Computed values

formula	case	method	remark	spin moment of the ferromagnetic slab after coating minus that before [μB per molecule]
clean Ni(111)	ordered monolayer of the sulfonic acid C6H6O3S (R-SO3H → RSO3* + ½ H2, R = phenyl), 3.21 molecules/nm², 1 per cell	optB88-vdW on rev-vdW-DF2 geometries	not checked against measurements; uncertain by about 0.2 μB	0.2
clean Co(0001)	ordered monolayer of the thiol C12H26S (R-SH → RS* + ½ H2, R = dodecyl), 4.76 molecules/nm², 1 per cell	rev-vdW-DF2	not checked against measurements; uncertain by about 0.2 μB	-0.7